{"compound": "sodium zinc tin telluride Na2ZnSnTe4", "space_group": "I-4", "method": "GGA-PBEsol", "remark": "doubtful: it relaxed to a cell whose proportions differ from the given one's by over 8%", "formation enthalpy [eV per atom]": -0.47}
{"compound": "K-Ba-Hg-Bi compound KBaHgBi", "space_group": "F-43m", "method": "GGA-PBEsol", "formation enthalpy [eV per atom]": -0.63}
{"compound": "lanthanum yttrium indium selenide La2YIn3Se6", "space_group": "C2/m", "method": "LDA", "remark": "doubtful: it includes the strain energy of another functional's geometry", "formation enthalpy [eV per atom]": -1.26}
{"compound": "Ba2Li3Se2Te2", "space_group": "I4/mmm", "method": "PET-OMAD-S (machine-learned potential)", "formation enthalpy [eV per atom]": -1.22}
{"compound": "copper aluminum gallium oxide Cu2AlGaO4", "space_group": "P-6m2", "method": "BEEF-vdW", "formation enthalpy [eV per atom]": -1.74}
{"compound": "Ba5Sb2OSe", "space_group": "P4/mmm", "method": "MACE-MPA-0 (machine-learned potential)", "formation enthalpy [eV per atom]": -1.60}
{"compound": "europium dicarbide (EuC2)", "space_group": "C2/c", "method": "rMS-RPBEl", "remark": "doubtful: it includes the strain energy of another functional's geometry", "formation enthalpy [eV per atom]": -0.12, "experiment": "EuC2 (phase not stated): formation enthalpy = -15 kcal/mol (298 K)"}
{"compound": "Ni5Ag4", "space_group": "I4/mmm", "method": "GGA-PBEsol", "formation enthalpy [eV per atom]": 0.23}